a study of an altermagnet's splitting in HSE06 (with r2SCAN's k-mesh correction) predicts that Mn(CN)2 (space group P42nm) has an average altermagnetic spin splitting (HSE06) of 0.010 eV.
GGA-PBE gives NiSiP (space group P213) a formation energy of -0.19 eV per atom.
r²SCAN predicts that NaRh2B2 (space group Fddd) has a cell volume per atom of 14.0 Å^3/atom.
r²SCAN gives HfMnSb2 (space group P-3m1) a formation energy of -0.44 eV per atom.
r2SCAN+U predicts that K4Mn3F12 (space group P2/m) has a calculated band gap of 1.39 eV.
r²SCAN gives Lu2Ge2O7 (space group P41212) a calculated band gap of 4.41 eV.
r²SCAN gives Cs2CoF4 (space group I4/mmm) a net spin moment of 0.00 μB per atom.
DD-RSH-CAM with spin-orbit coupling predicts that orthorhombic InS has a calculated DD-RSH-CAM direct–fundamental gap difference E_g,dir − E_g of 0.59 eV.
GGA-PBE gives MgPd2Al (space group Fm-3m) a formation energy of -0.82 eV per atom.
the Bethe-Salpeter equation (on r2SCAN's bands, from HSE06's gap) predicts that scheelite-type BaWO4 (space group I41/a) (gap: HSE06) has an energy of the lowest optically active exciton (with E_g from HSE06) of 4.55 eV.
r²SCAN gives K2EuTa2O7 (space group I4/mmm) a net spin moment of 0.00 μB per atom.
GGA-PBE predicts that Cs3PdSn3Bi (space group P21/m) has a density ρ of 4.99 g/cm³.
r2SCAN+U predicts that NbV3O6 (space group R3) has a maximum on-site magnetic moment of 1.99 μ_B, a saturation magnetisation μ_0M_s of 0.22 T and a lowest energy among non-FM spin configurations, referenced to FM of -119.6 meV per magnetic atom.
r²SCAN predicts that Eu2RhPd2Si3 (space group Amm2) has a cell volume per atom of 18.8 Å^3/atom.
r2SCAN+rVV10 gives K6U2Mo4O21 (space group P-1) an incompressibility of 30 GPa.
r²SCAN predicts that CaYTl (space group P63/mmc) has an elastic shear modulus of 26.1 GPa and a Young's modulus of 66 GPa.